Q: What does LDA give for ZrWMo2S8 [P-6m2]?
A: The density of electronic states g(E) within roughly 0.4 eV on either side of the Fermi level is 0.147 states/eV per atom.

Task: estimate the PBEsol+D3(BJ) result for SbSeCl [C2/m] (remark: doubtful: it includes the strain energy of another functional's geometry).
Answer: ΔH_f -0.57 eV per atom

Task: estimate the r2SCAN+rVV10 result for ruthenium incorporated on the cobalt sublattice (next to 8 Si) in MoCo3Si5 (molybdenum cobalt silicide) [I-4m2] (1/12 substitution) (remark: doubtful: it includes the strain energy of another functional's geometry).
Answer: substitution energy E_sub 0.58 eV

Task: estimate the r2SCAN+D3(BJ) result for a two-dimensional crystal of Bi2 Sb1 Sc1 Se6 [Cm] (thickness 1 layer).
Answer: ΔH_f -0.71 eV per atom

Task: estimate the optB86b-vdW result for RuIrO4 (ruthenium iridium oxide) [I41md] (remark: doubtful: it includes the strain energy of another functional's geometry).
Answer: ΔH_f -1.11 eV per atom

Task: estimate the HISS+SOC result for the (100) surface of Al5P4Sb [I-4] (17.7 Å film).
Answer: ionization energy 5.62 eV

Q: What does r2SCAN+D3(BJ) give for Br2 I2 La1 Sc1 [Pm]?
A: The mean atomic volume is 33.7 Å^3/atom.

Q: What does r2SCAN give for the (001) facet of Ca2ScO3 (calcium scandium oxide) [Immm] (19.7 Å thick)?
A: The WF is 3.42 eV.

Q: What does PBEsol give for Cs2BaCd2Te4 (cesium barium cadmium telluride) [C2/m]?
A: The bulk modulus K is 17 GPa.

Q: What does HSE06 give for a tetragonal cerium dicarbide(110) slab (15.7 Å thick)?
A: The WF is 2.28 eV.
When CeC2 (I4/mmm) is measured, the work function is 2.49 eV.

Task: estimate the WC result for the (110) facet of Ti-Mo-Ni compound Ti4MoNi [P4/mmm] (6.6 Å thick).
Answer: density of electronic states g(E) within roughly 0.2 eV on either side of the Fermi level 1.417 states/eV per atom

Q: What does TASK give for the (001) surface of Ni2Al5 [C2/c] (16.5 Å film)?
A: The density of electronic states g(E) within roughly 0.2 eV on either side of the Fermi level is 0.317 states/eV per atom.

Q: What does r2SCAN+SOC give for the (110) surface of MgLa2 [P4/mmm] (5.3 Å film)?
A: The density of electronic states g(E) within roughly 0.2 eV on either side of the Fermi level is 1.524 states/eV per atom.

Q: What does SCAN give for AcBr2I [Cmcm]?
A: The calculated widest gap in the density of states around E_F is 3.325 eV and the calculated E_gap (HOMO-LUMO) is 3.325 eV.

Task: estimate the PBEsol result for Ge1 Sc2 Te1 [R3m].
Answer: density of electronic states g(E) within roughly 0.4 eV on either side of the Fermi level 0.407 states/eV per atom

Q: What does PBEsol give for a neutral Te-on-As antisite in CuIn2AsTe2 [I-4m2] (30-atom cell, from the pure elements)?
A: The E_form is 0.38 eV.

Task: estimate the HSE06 result for yttrium incorporated on the ruthenium sublattice in pyrite-type ruthenium(IV) oxide (1/8 substitution).
Answer: substitution energy E_sub -5.09 eV

Q: What does BLYP give for the (110) surface of La8PtAu2 [C2/m] (5.0 Å film)?
A: The WF is 1.35 eV.

Q: What does r2SCAN give for gallium incorporated on the silicon sublattice (4-fold site) in Sr2MgAu4Si3 (strontium magnesium gold silicide) [P-4m2] (1/12 substitution)?
A: The length of lattice vector a is 4.415 Å, the c lattice constant is 10.61 Å, the average bond length at the dopant site (4 nearest neighbors) is 2.728 Å and the relative variation of the volume per atom is 0.515 %.

Task: estimate the r2SCAN result for BaSr3RhAu [Pmm2].
Answer: mean atomic volume 35.7 Å^3/atom

Task: estimate the HSE06 result for the Pd-Au compound PdAu [C2/m].
Answer: density of electronic states g(E) within roughly 0.4 eV on either side of the Fermi level 0.466 states/eV per atom

Task: estimate the PBEsol result for hydrogen incorporated on the oxygen sublattice (site 1 of 4) in La3ScO6 (lanthanum scandium oxide) [Cmc21] (1/24 substitution).
Answer: net magnetic moment of the simulation cell (spin only) 1 μ_B and max. atomic spin moment m_s 0.077 μ_B

Q: What does r2SCAN+SOC give for the Zr-Pt-Ga compound ZrPtGa [P63/mmc]?
A: The density of electronic states g(E) within roughly 0.4 eV on either side of the Fermi level is 0.569 states/eV per atom.

Task: estimate the HSE06+D3 result for Cl2 Hf1 O6 P2 [P-3m1] (remark: doubtful: the k-points may have missed a band edge, or a crossing of bands).
Answer: CBM effective mass 1.12 m0